First-principles data

GeS, free-standing 2D crystal by DFT (PBE) → average nearest-neighbour interatomic distance 2.424 angstrom, z_max − z_min of the atomic positions 2.569 angstrom, unit-cell edge length a 3.636 angstrom, lattice constant b 4.522 angstrom, mean bond length between the Ge site and its 3 nearest neighbours 2.448 angstrom